Simulation summary

one Pt atom on free-standing pristine monolayer 1H-WSe2, at 2% biaxial tension was studied in RPBE on r2SCAN+rVV10 geometries (remark: the same calculation in r2SCAN+rVV10 missed its lab check), where its binding energy at the most stable site, relative to the free atom (positive = bound) equals 1.92 eV.
Within r2SCAN on HSE06 geometries, Mn on B's site in BN (F-43m) (charge +1, spin 1/2, about D2d symmetry, nucleus: B with 4 N at 1.56 Å, 5.12 Å from the atom with the most spin, mean of 4 alike) is found to have a ¹¹B quadrupolar coupling constant CQ of -0.09 MHz and a N↑ − N↓ in the atom's Voronoi cell of 0.001 electrons.
BH2* on hfac-precovered Ir(111) (1.9 hfac/nm²) (1.61 nm² cell, hfac: hexafluoroacetylacetonate) was studied in RPBE//rev-vdW-DF2 (remark: the same calculation in rev-vdW-DF2 missed its lab check on clean surfaces), where its formation energy ΔEf with respect to gaseous BH3 and H2 equals -1.53 eV.
Within HISS, N_Si + H near the Si3N4/Si(001) interface (4.3 angstroms inside the silicon from interface 1) (remark: one site in one model; shallow levels aren't counted; the passivant doesn't stay bonded at the defect) is found to have a charge state of lowest formation energy with EF at the silicon valence band edge of 2 e and a stable charge q with the Fermi energy at the bottom of the Si conduction band of 0.00 e.
a free-standing (110) film of 12 cation layers cut from tetragonal (P42/nmc) Hf0.5Zr0.5O2 (indexed on a 3.6 × 3.6 × 5.2 Å cell, Hf and Zr in alternate planes, bare) was studied in one-shot HSE06 on r2SCAN+rVV10 orbitals and geometries (remark: not checked against measurements; it may have no barrier to the lower form; only metastable; the k-mesh can miss a band edge), where its electron affinity measured from the bulk EC to the mean of the two surface vacuum levels equals 2.63 eV.
Within r2SCAN ΔSCF on r2SCAN+rVV10 geometries, a surface Ta atom (bonded to 4 N, and to O of the adsorbate; 0.1 Å below the adsorbate-free surface's top heavy atom) beside adsorbed atomic O on bare cubic TaN(100), distorted (coverage 0.65 per nm²) (remark: its lab check passed, but had no case like this; the thin slab distorts; the surface is metastable, as it has a lower form; a lower magnetic state wasn't used; the slab is probably too thin, so it may be 0.4 eV off; a bond of the surface opens) is found to have a Ta 4f7/2 CLS relative to the substrate component of 0.17 eV, a Ta 4f7/2 CLS in the initial-state approximation, relative to the substrate peak of -0.18 eV and a core-hole screening contribution to the Ta 4f7/2 BE shift relative to the substrate signal of 0.35 eV.
Mg on Si's site next to interstitial O in 4H-SiC (P63mc) (in its lowest form at each charge) was studied in HSE06 (remark: not checked against measurements), where its lowest eigenvalue of the elastic dipole tensor in charge state 0 (positive for lattice expansion) equals 14.1 eV, its intermediate principal elastic dipole component, charge 0 (sign convention: positive = expansive) equals 18.7 eV and its highest principal component of the elastic dipole tensor, P_max (charge state 0, positive for expansion of the host) equals 36.1 eV.
Vanadium diffusing by the vacancy mechanism in IrAl (Pm-3m, #221) (substitutional on the Ir site, paired with V_Ir) was studied in r2SCAN (remark: not checked against measurements; the ideal crystal is unstable in this method), where its impurity–vacancy binding energy (positive if attractive) equals 0.03 eV.
a free-standing (111) film of 6 cation layers cut from monoclinic (P21/c) ZrO2 (bare, doped with 1 Al for Zr and 1 interstitial H per 49 Å² cell, dopants in the outermost cation layer) was studied in r2SCAN+rVV10 (remark: not checked against measurements; includes a lasting rearrangement of the host), where its mean change on doping in the bond vectors of cation layer 1, counted from the face near the dopants equals 0.55 angstrom, its mean change on doping in the bond vectors of cation layer 2, counted from the face near the dopants equals 0.12 angstrom, its mean change on doping in the bond vectors of cation layer 3, counted from the face near the dopants equals 0.05 angstrom, its mean change on doping in the bond vectors of cation layer 4, counted from the face near the dopants equals 0.03 angstrom, its mean change on doping in the bond vectors of cation layer 5, counted from the face near the dopants equals 0.01 angstrom and its mean change on doping in the bond vectors of cation layer 6, counted from the face near the dopants equals 0.01 angstrom.
A C atom (in CH3; bonded to 3 H, and to 3 W of the surface; one of 3 alike) of the adsorbed product of the step AlMe* → Al* + Me* (earlier: AlMe3 monomer dissociates at its bond to Me, then the fragment gives Me to the face) on clean W(110) (at a coverage of 0.88/nm²) was studied in RPBE ΔSCF on r2SCAN+rVV10 geometries (remark: not checked against measurements; the product may have lower forms), where its C 1s CLS (reference: C bonded to 3 H and Al in TMAl gas, WF of the adsorbate-free surface added) equals -0.27 eV.
a single Ir atom adsorbed on the Ag(111) surface at a biaxial tensile strain of 1.5% was studied in transition-state theory on RPBE with r2SCAN+rVV10's prefactor (remark: not checked against measurements; functionals disagree on its spin; only a scale, as the barrier is under 3 kT), where its per-path rate constant for hopping in the lowest-barrier direction at 25 °C equals 1.3e+11 s⁻¹, its per-path rate constant for hopping in the lowest-barrier direction at 100 °C equals 2.2e+11 s⁻¹, its per-path rate constant for hopping in the lowest-barrier direction at 250 °C equals 3.9e+11 s⁻¹ and its per-path rate constant for hopping in the lowest-barrier direction at 400 °C equals 5.3e+11 s⁻¹.
Within RPBE + defect scattering theory, the complex formed by ruthenium in an interstitial position and a vacant aluminum site in Ni2Al3 (P-3m1, #164) (vacancy on the 1a Al site, in a hole beside the vacant site) (remark: not checked against measurements) is found to have a Tr(Δρ0)/(3c) (c → 0) of 30.0 μΩ cm per at.%.
aqueous-phase [Pb(SO4)(OH)(H2O)]− (distorted trigonal pyramidal, singlet, ligand bound by 1 sulfuryl O; ligand, in any protonation state: sulfate) was studied in B3LYP-D4/C-PCM with no outer waters, where its O–H bond length for the most positively charged H equals 0.971 angstrom, its zero-point energy (ZPE) equals 140.9 kJ/mol and its coordination number of the Pb center equals 3.
Vanadium substituting for hafnium in baddeleyite-type HfO2 (charge +2, spin 1/2, about C1 symmetry, nucleus: Hf with 7 O at 2.01 to 2.29 Å, 2.14 Å from the atom with the most spin) was studied in HSE06 (remark: hardly checked against measurements for such a metal; a lower, rearranged state exists; the isotropic part lacks core polarization), where its ¹⁷⁷Hf HFC principal value Aii (lowest in magnitude) equals -16.9 MHz, its ¹⁷⁷Hf principal hyperfine coupling constant (middle by magnitude) equals -17.9 MHz and its ¹⁷⁷Hf HFC principal value Aii (greatest in magnitude) equals -19.6 MHz.
acid attack by aqueous H3O⁺ on the silicon nitride model cluster Si(NH2)3-NH2 with hydrolysis of its Si–N bond (with 6 extra explicit water molecules and 1 M etchant, via an associative route) was studied in ωB97M-V/SMD//B3LYP-D4 (remark: this method missed its lab check), where its Gibbs free energy of the reactant complex relative to the separated reactants at 25 °C equals -25.2 kJ/mol, its ΔG‡(TS1) vs. separated reactants (Si–O formation, 25 °C) equals -9.8 kJ/mol, its Gibbs energy change from the separated reactants to the first intermediate (adduct) at 25 °C equals -30.1 kJ/mol, its G(INT2, adduct) − G(separated reactants) at 25 °C equals -13.6 kJ/mol, its relative Gibbs energy of intermediate 3 (adduct, 25 °C, separated reactants = 0) equals -90.9 kJ/mol and its TS4 Gibbs energy ΔG referenced to the separate reactants at 25 °C (Si–N bond rupture) equals -54.2 kJ/mol.
Within r2SCAN, IrSi (Pnma) (MnP-type structure, axes b < a < c, in shear on (100) along [010], other stresses relaxed) is found to have a shortest Ir–Si bond length at peak stress among bonds present in the unstrained crystal of 2.37 angstrom, a largest separation of initially neighbouring iridium and silicon atoms at the highest stress reached of 2.92 angstrom, a smallest silicon–silicon separation at maximum stress between atoms that were neighbours at zero strain of 2.57 angstrom, a d_max(Si–Si) at peak stress over the neighbour pairs of the undeformed lattice of 2.76 angstrom, a smallest iridium–iridium separation at maximum stress between atoms that were neighbours at zero strain of 2.87 angstrom and a d_max(Ir–Ir) at peak stress over the neighbour pairs of the undeformed lattice of 2.87 angstrom.
Within harmonic transition-state theory on r2SCAN+rVV10//rev-vdW-DF2, the elementary step MoCl4* → MoCl3* + Cl* on Si-terminated MoSi2(112) (tetragonal phase) at an initial Cl* coverage of 8.1 nm⁻² (simulation cell of 1.24 nm² in the surface plane) (remark: the same calculation in rev-vdW-DF2 missed its lab check on clean surfaces' barriers; the surface itself rearranges; the layer has a lower arrangement that the search missed; may include a further rebuilding of the surface; no saddle, and the path may rise further; may be too fast, as any rise to the separated fragments isn't counted) is found to have a log10 k_fwd (s⁻¹) at 200 °C of -12.7, a log10 k_fwd (s⁻¹) at 300 °C of -8.8 and a log10 k_fwd (s⁻¹) at 400 °C of -6.1.
the gas-phase ion-pair formation e⁻ + Mg(OH)(Me-amd) → Mg(Me-amd)⁺ + OH⁻ + e⁻ (Me-amd: N,N'-dimethylacetamidinato) was studied in CCSD(T)//ωB97X-D3(BJ) (remark: not checked against measurements), where its Eth (thermochemical, 0 K) equals 8.98 eV.
Within r2SCAN+rVV10, the reaction Si-C + HBr → Si-Br + H-C of one molecule with one Si-C bond in hybrid organosilica glass (SiCOH) with CH2 substituted for one in four bridging oxygens (simulation cell Si32C16O48H32) (one bond chosen as representative, 1.85 Å long, coordination 2 O + 2 C at the attacked Si and 2 H + 2 Si at the leaving C, angles to the bond at that C 109°, 109°, 110°) (remark: not checked against measurements; the glass is a bond-switching model) is found to have a reactant complex energy with respect to the isolated molecule and the empty glass of 0.22 eV.
Within RPBE//rev-vdW-DF2, CH2CH2I on CH2CHCH2-precovered Rh(111) (3.0 CH2CHCH2/nm²) (simulation cell of 1.01 nm² in the surface plane) (remark: the same calculation in rev-vdW-DF2 missed its lab check on clean surfaces; the layer rearranges into a higher form than its reference, and a lower one may exist; an adsorbed state may be short-lived) is found to have a formation energy relative to CH4(g), HI(g) and H2(g) of 3.16 eV.
Ca on Zr's site next to N on O's site in monoclinic ZrO2 (P21/c) (charge +2, spin 1/2, on the O site with 3 Zr at a mean 2.09 Å, about C1 symmetry, nucleus: Zr with 7 O at 2.03 to 2.27 Å and 1 N at 2.58 Å, 2.58 Å from the atom with the most spin) was studied in HSE06, where its ⁹¹Zr quadrupole coupling constant CQ equals 37.2 MHz, its η_EFG equals 0.72, its N↑ − N↓ in the atom's Voronoi cell equals 0.002 electrons, its s-orbital spin population in the atom's PAW sphere equals 0.001 electrons and its d-orbital spin population in the atom's PAW sphere equals -0.001 electrons.
Within ωB97M-V//ωB97X-D3(BJ), gaseous Re(SiH3)Cl4 is found to have a ground-state spin multiplicity (2S+1) of 3.
Within optB88-vdW//rev-vdW-DF2, CH3N(C)CHCH(O)N(CH2)CH3 adsorbed on Co(0001) (remark: the same calculation in rev-vdW-DF2 missed its lab check) is found to have an energy of formation from CH4(g), NH3(g), H2O(g) and H2(g) of 6.89 eV.
Within DD-PBE0, self-trapped holes (a peroxide at charge +2) in amorphous In-Ga-Zn oxide (In:Ga:Zn = 1:4:1) (remark: a learned potential made the glass; not checked against measurements, and a related check on crystals missed) is found to have a standard deviation of the (+2/0) charge transition level across sites at the top of the valence band of 0.23 eV and a site-to-site standard deviation of the +2/0 thermodynamic transition level measured from the valence band maximum (sites at the valence band edge) of 0.25 eV.